Simulation summary

Compound & Space group & Case & Functional & Result \\
\hline
monoclinic HfPtSe$_2$Te$_2$ & #10 & 1 GPa & r2SCAN+D3(BJ) & maximum first-shell Se–neighbour separation r$_{max}$ 2.668 Å; relative volume change -3.508 % \\
monoclinic Ti$_3$Se$_2$O$_4$ & #5 & biaxially strained by -3% in the (001) plane & DFT-PBE & maximum first-shell Se–neighbour separation r$_{max}$ 2.412 Å; strain component in the direction normal to (001) 2.889 % \\
monoclinic Cd$_3$Zn$_3$S$_5$Se & #8 & biaxially strained by +0.5% in the (001) plane & DFT-PBEsol & maximum first-shell Se–neighbour separation r$_{max}$ 2.597 Å; strain component in the direction normal to (001) -0.482 % \\
orthorhombic ordered Mg$_{0.5}$Cd$_{0.5}$S$_{0.5}$Se$_{0.5}$ & #25 & - & DFT-PBEsol & maximum first-shell Se–neighbour separation r$_{max}$ 2.616 Å \\
BeZnSeTe & Pmm2 & +2.4% biaxial strain in the (100) plane & PBE+D3(BJ) & maximum first-shell Se–neighbour separation r$_{max}$ 2.451 Å; strain component in the direction normal to (100) -0.462 % \\
orthorhombic PbCd$_4$Se$_5$ & #44 & biaxially strained by -0.75% in the (010) plane & DFT-PBE & maximum first-shell Se–neighbour separation r$_{max}$ 3.006 Å; strain component in the direction normal to (010) 0.856 % \\
monoclinic ZrPtSe$_4$ & #10 & 0.5 GPa & r2SCAN+D3(BJ) & maximum first-shell Se–neighbour separation r$_{max}$ 2.683 Å; relative volume change -1.510 % \\
HfZr2TaSe8 & P2/m & -3.6% uniaxial strain along [001] & PBE+D3(BJ) & maximum first-shell Se–neighbour separation r$_{max}$ 2.674 Å; average transverse strain 0.366 % \\